Calculated properties

Calculations on the band of the symmetric C-H stretch of CH2 bonded to two C (one mode per cell) at the reacting site before the step O-Ru(EtCp)* + N2H4 → O-Ru(NHNH2)* + EtCpH (earlier: Ru(EtCp)(dmpd) binds at O-H and loses dmpd as Hdmpd; dmpd = 2,4-dimethylpentadienyl) on alpha-cristobalite SiO₂ (101) surface carrying 4.9 × 10¹⁴ single silanols/cm² (1.6 nm² surface cell) with DFT (PBEsol) (remark: such values missed their lab check in r2SCAN+rVV10; another conformer than in r2SCAN+rVV10) yield a harmonic vibrational frequency of 2920 cm-1.
Calculations on the carbon-gallium pair (CO–GaAl) in α-Al₂O₃ in R3̄c (charge +3, C1 symmetry, local vibrational mode: the 2nd highest of 2, an asymmetric O-C-O stretch) with DFT (r2SCAN) (remark: its lab check passed, but had no case like this) yield a harmonic frequency of 959 cm-1, a vibrational frequency in the harmonic approximation with the defect's C labelled as ¹³C rather than ¹²C of 939 cm-1 and an ω_harm (¹⁶O→¹⁸O, one O at 1.43 Å from defect C) of 947 cm-1.